DFT results

At the PBEsol ΔSCF on r²SCAN+rVV10 geometries level, a surface Si atom (bonded to O and 2 C, and to Cl of the adsorbate; 1.1 Å below the adsorbate-free surface's top heavy atom) beside reacted BCl3 (split into CH3BCl2 (with CH3 from the slab, with no bond to the surface) and Cl (on Si)) on a-SiO2 terminated by OSi(CH3)3 (2.1 nm⁻²) and OH (2.1 nm⁻²) (at a coverage of 0.69/nm²) (remark: its lab check passed, but had no case like this; one small patch, and a learned potential made the glass; the surface is metastable, as it has a lower form; other products may be lower) shows an EB(Si 2p3/2) (adsorbate-free surface E_vac = 0, calibrated to one experimental line) of 106.67 eV and a Si 2p3/2 BE shift from the substrate signal of -1.45 eV. According to DFT-r2SCAN, interstitial Cu at the B core of the 30° Shockley partial in BP (space group F-43m) (Burgers vector 1/6⟨112⟩, line along ⟨110⟩, glide plane (111), core structure: glide set, with its core atoms paired along the line, one defect per 12.8 Å of line) (remark: this method missed its lab check in Si; includes the potential of a charged line, which depends on the cell) has a segregation energy to the dislocation for charge state +1, sign chosen so that positive means attraction of 1.90 eV. According to DFT-r2SCAN, Ca/W co-substituted Pca2₁ HfO2 (Ca on 6.25% of cation sites, W on 6.25% of cation sites) (zero stress, single Hf28Ca2W2O64 SQS cell, homogeneous polarization switching with polar and spacer layers interchanged) (remark: the same calculation in r2SCAN+rVV10 missed its lab check; another path to the same state is lower; real films switch at far lower fields) has an Ec,int from the path's maximum slope, forward direction of 15.1 MV/cm and a backward intrinsic coercive field (maximum-slope estimate from the switching path) of 15.2 MV/cm. According to PBEsol ΔSCF on r²SCAN+rVV10 geometries, a C atom (in C4H12O4Ti; bonded to 3 H and O; C-O 1.40 Å; one of 3 alike) of reacted Ti(OMe)4 (turned into C4H13O5Ti (with OH from the slab, on Si)) on Si(100)-(2×1) slab with one OH at the same end of every dimer in a row and one H at the opposite end (at a coverage of 0.85/nm²) (remark: not checked against measurements; the surface is metastable, as it has a lower form; other products may be lower) has a core-level C 1s binding-energy shift (relative to C bonded to 3 H and O in gaseous Ti(OMe)4) of -0.62 eV. According to r²SCAN+rVV10, antipolar o-Hf0.5Zr0.5O2 (Pbca) with 3.12% Sr cation substitution compensated by 1.56% vacancies on the O sublattice (in-plane cell vectors of the polar phase's (001) plane scaled by -3% biaxial strain, own orientation of lowest energy, one special quasi-random Zr16Hf15SrO63 cell) has an effective coordination number of Sr of 6.2, a mean bond distance of Sr to its bonded neighbours of 2.446 angstrom, an effective coordination number of Hf of 6.7, a mean bond distance of Hf to its bonded neighbours of 2.121 angstrom, an effective coordination number of Zr of 6.7 and a mean bond distance of Zr to its bonded neighbours of 2.139 angstrom. At the PBEsol ΔSCF on r²SCAN geometries level, the Sn–Li complex (Sn(Hf)–Li(i)) in baddeleyite-type HfO2 (charge -1, atom: Li with 4 O at 1.83 to 1.98 Å, 4 Hf at 2.49 to 2.84 Å and 1 Sn at 2.65 Å, part of the defect) (remark: such values missed their lab check, which had only other elements) shows a Li 1s core-level binding energy shift relative to substitutional Li on the Hf site in charge state -3 of 0.36 eV. According to r²SCAN-D4/SMD//B3LYP-D4, Ge–O bond cleavage in GeH3-OH by F⁻ in aqueous solution (3 additional explicit H₂O, etchant at 1 mol L⁻¹, associative reaction path) (remark: this method missed its lab check; no saddle was found, so a constrained structure stands in for it; in ωB97M-V/SMD it lies below a neighboring minimum, so is no barrier from that side; a structure keeps a stray imaginary mode) has a relative Gibbs energy of TS2 (Ge-O cleavage and H transfer, 25 °C, separated reactants = 0) of 78.0 kJ/mol. According to DD-PBE0 on HSE06 geometries, Hf on Al's site next to Mg on Al's site in wurtzite AlN (space group P63mc) (charge +1, spin 1/2, about Cs symmetry, nucleus: Al with 4 N at 1.87 to 1.91 Å, 1.91 Å from the atom with the most spin, mean of 2 alike) has a ²⁷Al quadrupolar coupling constant of 5.95 MHz and an atomic spin population (Voronoi partitioning) of -0.004 electrons. According to DFT-r2SCAN, a Ga atom (neighbours O at 1.86, 1.88 and 1.89 Å; H at 1.56 Å; nearest metal Ga at 3.03 Å; 1.56 Å from the defect) at an O vacancy holding one H (charge -1; as H on metal; the missing O was bonded to 2 Ga and 1 Zn; nearest metals Ga at 1.7 Å, Ga at 2.0 Å, Zn at 2.2 Å, Ga at 3.6 Å and Ga at 3.6 Å) in a-Ga-Zn-O (cation ratio Ga:Zn = 1:1) (remark: not checked against measurements; a learned potential made the glass; metals trap two of the electrons; without the cell's charged background, about 0.2 eV higher per unit of positive charge; with the core hole its sign may differ) has an initial-state Ga 1s core-level shift (CLS) from the mean Ga binding energy in the defect-free film of 0.11 eV and an initial-state Ga 1s core-level binding energy shift relative to the same atom in the defect-free structure of -0.31 eV. At the harmonic transition-state theory on optB88-vdW//rev-vdW-DF2 level, the reaction SiH3CH3* → CH3* + SiH3* on Si-terminated CoSi2(111) precovered with 1.3 iPr-amd per nm² (1.49 nm² cell, iPr-amd: N,N'-diisopropylacetamidinate) (remark: the same calculation in rev-vdW-DF2 missed its lab check on clean surfaces' barriers) shows a base-10 logarithm of the forward reaction rate constant in s⁻¹ at 200 °C of -9.8, a base-10 logarithm of the forward reaction rate constant in s⁻¹ at 300 °C of -6.3, a base-10 logarithm of the forward reaction rate constant in s⁻¹ at 400 °C of -3.8, a common logarithm of the rate constant of the back reaction in s⁻¹ per site, at 300 °C and unit coverages of -7.3 and a log10 of the probability of reaction per impinging gas molecule at 300 °C, provided the layer does not block it of -17.8. According to ωB97M-V/C-PCM//B3LYP-D4, Ge–H bond cleavage in the germanium cluster model GeH(GeH3)2-H by NH2O⁻ in aqueous solution (3 additional explicit H₂O, etchant at 1 mol L⁻¹, associative reaction path) (remark: this method missed its lab check; ωB97M-V's barriers for Ge and SiGe are far above those from measured etch rates) has a maximum Gibbs energy rise from the reactants or any minimum to a later transition state at 25 °C of 114.8 kJ/mol and a log10 of the Eyring rate constant per bond (s⁻¹) at 25 °C and 1 M etchant of -7.3. According to r²SCAN+rVV10, a single Ni adatom at a B step (with a triangular microfacet) of Co(0001) has an energy change for attachment to the step from the lower terrace, relative to the terrace site of -0.751 eV.